GeP4SnZn2 [I-4] / r2SCAN / formation enthalpy: -0.27 eV per atom
GeLiZn [F-43m] / AM05 / formation enthalpy: 0.12 eV per atom
Se2Ti3 [I4/mmm] / rVV10 / formation enthalpy: -0.87 eV per atom
Ag2In2SeSTe2 [P1] / SevenNet-0 (machine-learned potential) / formation enthalpy: -0.36 eV per atom
KPZn [P63/mmc] / HSE06 / formation enthalpy: -0.52 eV per atom
Ga2In2PSb3 [P3m1] / r2SCAN / formation enthalpy: -0.23 eV per atom
NbSi2Ti2 [P4/mbm] / WC / formation enthalpy: -0.82 eV per atom
KNS3 [R3m] / MS-B86bl (remark: doubtful: it includes the strain energy of another functional's geometry) / formation enthalpy: 0.09 eV per atom
ordered AlP0.6Sb0.4 [Imm2] / r2SCAN+D3(BJ)-ATM (remark: doubtful: it includes the strain energy of another functional's geometry) / formation enthalpy: -0.48 eV per atom
Sr2CuO2F2 [I4/mmm] / vdW-DF2 / formation enthalpy: -2.95 eV per atom
CrNi [Pmma] / RPA@r2SCAN (remark: doubtful: it includes the strain energy of another functional's geometry) / formation enthalpy: 0.06 eV per atom
As4Ca2Cs4MgZn [I-42m] / PET-OMat-S (machine-learned potential) / formation enthalpy: -0.69 eV per atom
In4S5Te [C2/m] / MACE-MPA-0 (machine-learned potential) / formation enthalpy: -0.39 eV per atom
Mn4RuTa [F-43m] / r2SCAN (remark: doubtful: the reference from which the result counts may be unsound) / formation enthalpy: 0.16 eV per atom
HfPtS8V2 [C2/m] / LDA (remark: doubtful: it includes the strain energy of another functional's geometry) / formation enthalpy: -1.03 eV per atom
Ga2SbSe3Te [Cm] / r2SCAN / formation enthalpy: -0.38 eV per atom
BaLa2Si4SrZn4 [C2/m] / HSE06 / formation enthalpy: -0.57 eV per atom
Fe3La2Si6Y [C2/m] / WC / formation enthalpy: -0.65 eV per atom
ordered Hf0.75Zr0.25C [P4/mmm] / SCAN / formation enthalpy: -1.09 eV per atom
As2LaZr [R-3m] / r2SCAN / formation enthalpy: -1.57 eV per atom
ordered Ba0.75Ca0.25 [Cmmm] / MS1 / formation enthalpy: 0.03 eV per atom
BeCaHSb [P3m1] / PET-OMAD-S (machine-learned potential) / formation enthalpy: -0.60 eV per atom
ordered Ba0.75Ca0.25Te [P4/mmm] / r2SCAN / formation enthalpy: -2.03 eV per atom
GaIrLiNb [F-43m] / RPA@r2SCAN / formation enthalpy: -0.62 eV per atom
Zr3HfCu2 [P4/mmm] / r2SCAN / formation enthalpy: -0.08 eV per atom
AlHg3La3Mg2Y3 [Imm2] / r2SCAN+SOC / formation enthalpy: -0.43 eV per atom
SSn7Te6 [R-3m] / SG4 (remark: doubtful: it includes the strain energy of another functional's geometry) / formation enthalpy: -0.31 eV per atom
Hf2O8SiSn [I-4m2] / WC (remark: doubtful: it includes the strain energy of another functional's geometry) / formation enthalpy: -2.77 eV per atom
GeSSnTe [C2/m] / SevenNet-l3i5 (machine-learned potential) / formation enthalpy: -0.23 eV per atom
KNa2InCl6 [R-3] / PET-OMAD-S+D3(BJ) (machine-learned potential) / formation enthalpy: -1.68 eV per atom
MnRh [Pmma] / SevenNet-l3i5 (machine-learned potential) (remark: not the ground state) / formation enthalpy: -0.15 eV per atom
GeSi11C2 [R3m] / optB88-vdW (remark: doubtful: it includes the strain energy of another functional's geometry) / formation enthalpy: 0.25 eV per atom